Calculated properties

La3ScO6 [P3m1], on the lattice of La3GdO6 by LDA -> mean distance to the nearest neighbour 2.301 Å, mean distance from the Sc site to its 4 nearest neighbours 2.171 Å
ordered Sc0.25Al0.75N [Pm, No. 6], same cell size and shape as GaAl3N4 by GGA-PBEsol -> mean distance to the nearest neighbour 1.872 Å, mean distance from the Sc site to its 4 nearest neighbours 2.016 Å